{"formula": "HfO2", "sg": "Pca21", "case": "F on O's site next to La on Hf's site, charge -1, spin 1/2, on the O site with 3 Hf at a mean 2.10 Å, about C1 symmetry, nucleus: Hf with 6 O at 2.07 to 2.40 Å and 1 F at 2.15 Å, with the most spin", "xc": "DD-PBE0 on HSE06 geometries", "remark": "this charge is never the stable one; the electron may be partly the host's own", "integrated spin magnetization in the atom's Voronoi volume [electrons]": 0.274}
{"formula": "4H-SiC", "case": "S on the C site complexed with vanadium on the Si site, 4H polytype, charge +1, spin 1, on the quasi-cubic site of C and the quasi-cubic site of Si, about C3v symmetry, nucleus: Si with 3 C at 1.84 to 1.85 Å and 1 S at 2.18 Å, 3.73 Å from the atom with the most spin, mean of 3 alike", "xc": "DD-PBE0 on HSE06 geometries", "integrated spin magnetization in the atom's Voronoi volume [electrons]": 0.011}